Simulation summary

bare TiN(100), S atom (bonded to 3 O and C) of intact adsorbed MeSO3H, coverage 0.86 per nm² | r2SCAN on r2SCAN+rVV10 geometries (remark: at best metastable, as a reacted form is lower) | initial-state Bader charge of S (no core hole) 3.10 e | final-state partial charge on S from Bader analysis, including the charge of the core hole 2.10 e | core-hole-induced increase in the adsorbate's Bader electron count (overestimates CT) 0.91
gas-phase silylation Ru(CH3)Cp(CO)2 + SiH4 → Ru(SiH3)(CH3)(CO)2 + CpH | ωB97M-V//ωB97X-D3(BJ) (remark: not checked against measurements) | ΔrH(298 K) 184.0 kJ mol⁻¹ | reaction Gibbs energy ΔrG at 100 °C and 1 bar 160.7 kJ mol⁻¹ | reaction Gibbs energy ΔrG at 200 °C and 1 bar 154.4 kJ mol⁻¹ | reaction Gibbs energy ΔrG at 300 °C and 1 bar 148.0 kJ mol⁻¹ | reaction Gibbs energy ΔrG at 400 °C and 1 bar 141.6 kJ mol⁻¹
zinc-blende GaSb, substitutional Si on the Ga site, charge state +1, free-carrier scattering neglected, defect concentration 1 × 10²⁰ cm⁻³ | r2SCAN + T-matrix and Boltzmann transport (remark: this method missed its lab check on dopants that give free carriers; the defect's scattering is probably a little low) | lattice contribution to the thermal conductivity at 200 K 47.0 W m-1 K-1 | lattice contribution to the thermal conductivity at 400 K 22.7 W m-1 K-1 | lattice contribution to the thermal conductivity at 600 K 14.2 W m-1 K-1
intact N2 molecule in the interstitial space of amorphous In–Ga–Zn oxide (In/Ga/Zn = 2/2/1), 0 charge state, N2 molecule, neither N coordinated to a metal cation | r²SCAN (remark: a learned potential made the glass) | bond distance R_N–N 1.095 Å | highest harmonic vibrational frequency of the defect atoms (host fixed) 2390 cm^-1 | average Bader charge of those N atoms -0.03 e
gas-phase dissociation ZrCl(OMe)3⁻ → Zr(OMe)3 + Cl⁻ | ωB97M-V//ωB97X-D3(BJ) (remark: not checked against measurements; the ion is at best metastable; a dipole-bound anion wouldn't show in this basis) | ΔE of dissociation at 0 K 1.59 eV
m-ZrO2, substitutional C on the O site, charge +2, spin 1, on the O site with 3 Zr at a mean 2.09 Å, about C1 symmetry, nucleus: C with 1 O at 1.32 Å and 3 Zr at 2.37 to 2.44 Å, part of the defect and with the most spin | r2SCAN on HSE06 geometries (remark: this charge is never the stable one; the ground state is unsure; in a test radical the isotropic part was over 25% off the all-electron value) | isotropic ¹³C hyperfine coupling constant 116 MHz | ¹³C anisotropic hyperfine parameter b (A∥ = a + 2b) -32.2 MHz
an adatom of F on free-standing monolayer PdS2 (pentagonal) | r2SCAN+rVV10 | favored charge state with the Fermi energy at the gap centre 0.00 e
Si nitride Si-N scission by HF (SiH(OH)2-NHSiH3 cluster, aqueous phase), 1 M etchant, 3 more waters treated explicitly, associative channel | ωB97M-V/C-PCM//B3LYP-D4 (remark: this method missed its lab check) | Gibbs energy change ΔG for forming the prereaction complex from the separated reactants at 25 °C 26.2 kJ mol⁻¹ | ΔG_TS1 relative to the sum of the isolated reactants (Si–F bond making, T = 25 °C) 53.8 kJ mol⁻¹ | relative Gibbs energy of the intermediate adduct (25 °C, separated reactants taken as zero) -14.5 kJ mol⁻¹ | Gibbs energy at 25 °C of the second transition state, where the silicon–nitrogen bond breaks, referenced to infinitely separated reactants -7.1 kJ mol⁻¹ | Gibbs free energy change from the separated reactants to the product complex at 25 °C -39.6 kJ mol⁻¹